Calculated properties

## TlInCd$_2$F$_4$Cl$_2$ [I4mm]
HSE06 hybrid DFT results
remark: doubtful: it includes the strain energy of another functional's geometry
energy of mixing from TlCdF2Cl and InCdF2Cl in the P4mm structure: 3.844 meV/atom